Calculated properties

the hafnium germanide Hf2Ge in #140 was studied in r²SCAN, for the best-conducting or the mean polarisation (remark: above a zero of ε1 at 2.13 eV that is too damped to count), where its first plasmon energy Ep (best-conducting or mean polarisation) equals 17.31 eV.

Within G₀W₀@r²SCAN, with spin-orbit coupling where it matters, at 300 K, the indium telluride In4Te3 in #58 is found to have an n-type DOS effective mass md* at the G₀W₀ level of 0.23 m0.

Rb2TiTeO6 in #146 was studied in r²SCAN+rVV10, where its mass per unit volume equals 4.69 g/cm³, its E_hull (compound itself excluded from the hull) equals 7 meV per atom and its cohesion energy equals 4.75 eV atom⁻¹.

the yttrium chromium oxide Y3CrO6 in #148 was studied in r2SCAN, where its shear modulus equals 67 GPa and its Young's modulus of elasticity equals 176 GPa.

the manganese titanium sulfide MnTi2S6 in #12 was studied in r2SCAN, where its shear modulus equals 17 GPa and its Young's modulus of elasticity equals 41 GPa.

intermetallic Ti3V in #63 was studied in r2SCAN, where its root mean square Fermi velocity equals 2.57 10⁵ m/s, its ωp,a equals 3.65 eV, its Drude plasma frequency for E ∥ b equals 2.72 eV and its plasma frequency along the c axis equals 2.85 eV.

Within r²SCAN, with independent particles, the strontium telluride Sr4Te3 in #166 is found to have an extinction coefficient κ of the film at a wavelength of 193 nm of 1.69, an optical constant n of the film at a wavelength of 193 nm of 1.77 and an absorber thickness for OD = 3 at λ = 193 nm of 63 nm.

Within Boltzmann equation in PBEsol, Ga4GeSb2Te in #121 (temperature: 300) is found to have a mean relative phonon linewidth at room temperature (BTE, PBEsol) of 0.91 % and an interband tunnelling share of κ_lat at room temperature (Boltzmann equation, PBEsol functional) of 0.90 %.

Within r2SCAN, the lanthanum gold oxide LaAuO2 in #11 is found to have an atomic volume of 19.0 Å³/atom.

The (102) facet of magnesium mercury cadmium telluride MgHgCd2Te4 in #121 was studied in r²SCAN+rVV10, where its VBM depth below vacuum equals 5.55 eV.

Within r2SCAN, the hafnium tin nitride Hf3SnN in #63 is found to have a ratio of the second-largest to the largest principal plasma energy of 0.58, an α_sol (flat surface) of 46 %, a visible light transmittance of a film 200 nm thick of 0.00 %, a −ε′/ε″ (555 nm) of 0.00, a R at 555 nm of 49 % and a reflectance contrast between polarisations at 555 nm of 2 points.

MnP-type ZrTe was studied in r2SCAN, where its K0 equals 91 GPa.